DFT results

## AlCuGa4Te8 (P-42m, #111)
r²SCAN results
lattice constant a: 5.956 Å
lattice constant c: 12.04 Å

## ordered LiBa0.5Ca0.5P (11-20) (P-3m1, #164), slab thickness = 8.8 Å
SCAN+rVV10 results
calculated smallest direct gap: 1.405 eV

## Co3Pd (100) (I4/mmm, #139), slab thickness = 7.2 Å
r2SCAN+rVV10 results
magnetic moment: 1.53 μB/atom

## Au3In2Pd4 (100) (C2/m, #12), slab thickness = 8.3 Å
HSE results
density of states within about 0.2 eV of the Fermi level: 0.347 states/eV per atom

## InPd2SiSr (P4/nmm, #129), neutral missing Sr atom (v_Sr), 30-site supercell
HSE results
density of states within about 0.4 eV of the Fermi level: 0.417 states/eV per atom

## AgInTe2 (I-42d), Au substituting for Ag, 1 in 8
SevenNet-0 (machine-learned potential) results
substitution energy: 0.10 eV

## InLaSeTe2Zn (Pm, #6)
r²SCAN results
calculated band gap: 0.79 eV

## In3Sc2Se6Y (C2/m, #12), Pb replacing In (Pb_In) (site 1 of 2), 1/9 substitution
DD-r2SCANH results
calculated widest gap near the Fermi level: 0.450 eV
calculated gap between filled and empty levels: 0.450 eV
net spin moment of the cell: 1 μB
largest spin moment on one atom: 0.314 μB

## PtCu8 (I4/mmm), neutral C interstitial, 27-atom cell, Cu-rich
GGA-PBEsol results
formation energy: 2.72 eV

## HfS2 (Fd-3m), (001) surface, 10.2 Å film
HSE results
mean distance to the nearest neighbour: 2.475 Å
distance between the film's outermost nuclei: 8.151 Å
shortest distance between two atoms: 2.428 Å

## La3NbO7 (C2221, #20), W replacing Nb (W_Nb), 1/4 substitution
r2SCAN+D3(BJ) results
net spin moment of the cell: 1 μB
largest spin moment on one atom: 0.469 μB

## Nb18S17Se (R3m, #160)
MS2 results
density of states within about 0.4 eV of the Fermi level: 0.598 states/eV per atom

## As2Sc7Te2 (Imm2, #44), neutral Te interstitial (Te_i), 33-site supercell
r²SCAN results
remark: doubtful: the average over energy may be far from the value at the Fermi level itself, and can even change the other way
density of states within about 0.4 eV of the Fermi level: 0.750 states/eV per atom

## V2Mn3CoSi2 (R3m)
r²SCAN results
density of states within about 0.2 eV of the Fermi level: 0.164 states/eV per atom

## Fe8Ni (I4/mmm, #139)
GGA-PBEsol results
remark: without LO-TO splitting
highest zone-center phonon: 309 cm-1

## Hf3Se4Te2 (C2/m, #12), freestanding sheet, 1-layer-thick film
HSE06+D3 results
mean distance to the nearest neighbour: 2.706 Å
height between the outermost atoms: 3.587 Å
lattice constant a: 3.828 Å
lattice constant b: 19.81 Å